Computed values

InNaK2I4 (P2/m, monoclinic) / r2SCAN / calculated smallest direct gap 3.246 eV
AgZrHf (I4mm, tetragonal) / PET-OMat-S (machine-learned potential) / C44 61.13 GPa / ν_H 0.311 / longitudinal wave velocity of the polycrystalline aggregate 4.005 km s⁻¹ / aggregate shear-wave velocity V_S 2.098 km s⁻¹ / Debye temperature (elastic) 252.7 K
TeSe2 (C2/m, monoclinic), -1% uniaxial strain along [001] / HSE06+D3(BJ) (remark: doubtful: it relaxed to a cell whose proportions differ from the given one's by over 8%) / calculated smallest direct gap 0.969 eV / E_strain 0.459 meV atom⁻¹ / axial stress under uniaxial loading (tensile positive) -0.552 GPa
Al2GaN3 (I-4m2, tetragonal), -1% biaxial strain in the (001) plane / MS2 (remark: doubtful) / directionally averaged hole effective mass (harmonic mean) 0.575 m0